{"compound": "orthorhombic lanthanum neodymium telluride LaNdTe3", "space_group": "Pnma", "method": "r²SCAN+rVV10", "density [g/cm³]": 6.62, "energy above competing phases [meV/atom]": 4}
{"compound": "Pd3S8", "space_group": "R-3", "method": "r²SCAN+rVV10", "density [g/cm³]": 4.82, "energy above competing phases [meV/atom]": 34, "cohesive energy [eV/atom]": 3.70, "states at Fermi level [per eV per atom]": 0.39}